Calculations on La2Au4Zn2AlGa [C222] (+5.4% shear strain between [100] and [010]) with GAM (remark: doubtful: the k-mesh, or the interpolation on it, may be too coarse) yield a density of electronic states g(E) within roughly 0.2 eV on either side of the Fermi level of 0.716 states/eV per atom.
Calculations on ZrNb [Pmm2] with hybrid DFT (HSE06) yield a density of electronic states g(E) within roughly 0.2 eV on either side of the Fermi level of 1.227 states/eV per atom.
Calculations on Fe<sub>5</sub>Pb [Cmmm] with DFT-LDA yield a density of electronic states g(E) within roughly 0.2 eV on either side of the Fermi level of 0.919 states/eV per atom, a spin polarization near the Fermi level of -48.89 % and a maximum site-projected spin moment of 2.601 μ_B.
Calculations on MoNi<sub>7</sub> [Fm-3m] with LDA (VWN) yield a density of electronic states g(E) within roughly 0.2 eV on either side of the Fermi level of 1.347 states/eV per atom and a maximum site-projected spin moment of 0.001 μ_B.